DFT results

compound & symmetry & functional & result \\
\hline
Ca2Ni3Sn5 & Ibam & r2SCAN & mean Bader charge (Ca) 1.38 e; mean Bader charge (Ni) -0.57 e; mean Bader charge (Sn) -0.21 e \\
YNi3Zn2 & Cmmm & r2SCAN & mean Bader charge (Y) 1.69 e; mean Bader charge (Ni) -0.49 e; mean Bader charge (Zn) -0.11 e \\
BaAuGa2Ge & I4mm & r2SCAN & mean Bader charge (Ba) 1.28 e; mean Bader charge (Au) -1.07 e; mean Bader charge (Ga) 0.21 e; mean Bader charge (Ge) -0.62 e \\
C8H8Br2N2O3 & Cc & r2SCAN+rVV10 & mean Bader charge (C) 0.24 e; mean Bader charge (H) 0.15 e; mean Bader charge (O) -0.71 e; mean Bader charge (N) -0.40 e; mean Bader charge (Br) -0.09 e \\
La6BiSe3S2 & C2/m & r2SCAN+rVV10 & mean Bader charge (La) 1.54 e; mean Bader charge (Bi) -1.58 e; mean Bader charge (Se) -1.49 e; mean Bader charge (S) -1.61 e \\
C$_{12}$H$_{10}$Eu$_{2}$O$_{16}$ & P-1, No. 2 & r2SCAN+rVV10 & mean Bader charge (Eu) 2.27 e; mean Bader charge (H) 0.53 e; mean Bader charge (C) 0.87 e; mean Bader charge (O) -1.27 e \\
VMoNiIr & Pmmm & r2SCAN & mean Bader charge (V) 1.08 e; mean Bader charge (Mo) 0.51 e; mean Bader charge (Ni) -0.33 e; mean Bader charge (Ir) -1.26 e \\
Ca7Sn6 & Pnma & r2SCAN & mean Bader charge (Ca) 1.36 e; mean Bader charge (Sn) -1.59 e \\
Zr2RhGe2 & P4/mbm & r2SCAN & mean Bader charge (Zr) 1.44 e; mean Bader charge (Rh) -1.07 e; mean Bader charge (Ge) -0.91 e \\
CoMoPoO$_{6}$ & P2$_{1}$2$_{1}$2, No. 18 & r2SCAN+U+rVV10 & mean Bader charge (Co) 1.45 e; mean Bader charge (Mo) 2.78 e; mean Bader charge (Po) 2.45 e; mean Bader charge (O) -1.11 e \\
Sc$_{4}$Ga$_{3}$Si & Pmm2, No. 25 & r2SCAN & mean Bader charge (Sc) 1.50 e; mean Bader charge (Ga) -1.44 e; mean Bader charge (Si) -1.66 e \\
Li$_{4}$P$_{2}$O$_{7}$ & P2$_{1}$/c, No. 14 & r2SCAN & mean Bader charge (Li) 0.90 e; mean Bader charge (P) 3.87 e; mean Bader charge (O) -1.62 e \\
Mg2RhGe & P63/mmc & r2SCAN & mean Bader charge (Mg) 1.53 e; mean Bader charge (Rh) -2.48 e; mean Bader charge (Ge) -0.58 e \\
BiMgS$_{2}$Cl & C2/m, No. 12 & r2SCAN & mean Bader charge (Bi) 1.39 e; mean Bader charge (Mg) 1.72 e; mean Bader charge (S) -1.13 e; mean Bader charge (Cl) -0.85 e \\
Ba$_{2}$Ni$_{3}$Al$_{9}$ & C2/c, No. 15 & r2SCAN & mean Bader charge (Ba) 0.89 e; mean Bader charge (Ni) -1.93 e; mean Bader charge (Al) 0.45 e \\
SrCuAs & P6$_{3}$/mmc, No. 194 & r2SCAN & mean Bader charge (Sr) 1.42 e; mean Bader charge (Cu) -0.12 e; mean Bader charge (As) -1.30 e \\
monoclinic La$_{2}$SiO$_{5}$ & - & r2SCAN & mean Bader charge (La) 2.20 e; mean Bader charge (Si) 3.30 e; mean Bader charge (O) -1.54 e \\
Y2Zr2O5S2 & I4/mmm & r2SCAN & mean Bader charge (Y) 2.15 e; mean Bader charge (Zr) 2.64 e; mean Bader charge (O) -1.37 e; mean Bader charge (S) -1.35 e \\
Y$_{4}$Zn$_{2}$InAl & R-3m, No. 166 & r2SCAN & mean Bader charge (Y) 1.43 e; mean Bader charge (Zn) -1.16 e; mean Bader charge (In) -1.71 e; mean Bader charge (Al) -1.69 e \\
CaPdPt$_{2}$O$_{6}$ & Cmmm, No. 65 & r2SCAN & mean Bader charge (Ca) 1.60 e; mean Bader charge (Pd) 0.95 e; mean Bader charge (Pt) 1.61 e; mean Bader charge (O) -0.96 e \\
Au$_{2}$Zn & I4/mmm, No. 139 & r2SCAN & mean Bader charge (Au) -0.33 e; mean Bader charge (Zn) 0.66 e \\
RbV$_{2}$MoO$_{8}$ & P-1, No. 2 & r2SCAN+U & mean Bader charge (Rb) 0.91 e; mean Bader charge (V) 2.28 e; mean Bader charge (Mo) 2.79 e; mean Bader charge (O) -1.03 e \\
Tm$_{2}$NiSn$_{6}$ & Cmmm, No. 65 & r2SCAN & mean Bader charge (Tm) 1.47 e; mean Bader charge (Ni) -0.53 e; mean Bader charge (Sn) -0.40 e \\
Ti3NiPt2Ga2Al & Amm2 & r2SCAN & mean Bader charge (Ti) 1.45 e; mean Bader charge (Ni) -1.58 e; mean Bader charge (Pt) -2.09 e; mean Bader charge (Ga) -0.07 e; mean Bader charge (Al) 1.57 e \\
C$_{15}$H$_{13}$ClN$_{4}$O$_{4}$ & P-1, No. 2 & r2SCAN+rVV10 & mean Bader charge (C) 0.29 e; mean Bader charge (H) 0.14 e; mean Bader charge (O) -1.05 e; mean Bader charge (N) -1.31 e; mean Bader charge (Cl) 3.29 e \\
CsNiUSe$_{3}$ & Cmcm, No. 63 & r2SCAN+rVV10 & mean Bader charge (Cs) 0.80 e; mean Bader charge (Ni) 0.31 e; mean Bader charge (U) 1.89 e; mean Bader charge (Se) -1.00 e \\
Ni$_{2}$Rh$_{2}$Ir & R-3m, No. 166 & r2SCAN & mean Bader charge (Ni) 0.09 e; mean Bader charge (Rh) -0.06 e; mean Bader charge (Ir) -0.07 e \\
C$_{10}$H$_{32}$CoN$_{6}$O$_{16}$S$_{2}$ & P-1, No. 2 & r2SCAN+U+rVV10 & mean Bader charge (N) -1.34 e; mean Bader charge (H) 0.45 e; mean Bader charge (Co) 1.50 e; mean Bader charge (C) 0.55 e; mean Bader charge (O) -1.34 e; mean Bader charge (S) 4.07 e \\
ScVO$_{4}$ & P2/c, No. 13 & r2SCAN & mean Bader charge (Sc) 2.15 e; mean Bader charge (V) 2.35 e; mean Bader charge (O) -1.13 e \\
URuSb$_{2}$ & P4/nmm, No. 129 & r2SCAN & mean Bader charge (U) 1.49 e; mean Bader charge (Ru) -0.69 e; mean Bader charge (Sb) -0.40 e \\
RbPoO$_{2}$(OH) & P-1, No. 2 & r2SCAN & mean Bader charge (Rb) 0.87 e; mean Bader charge (Po) 2.29 e; mean Bader charge (O) -1.25 e; mean Bader charge (H) 0.58 e \\
La$_{2}$WO$_{6}$ & P2$_{1}$2$_{1}$2$_{1}$, No. 19 & r2SCAN & mean Bader charge (La) 2.22 e; mean Bader charge (W) 3.12 e; mean Bader charge (O) -1.26 e \\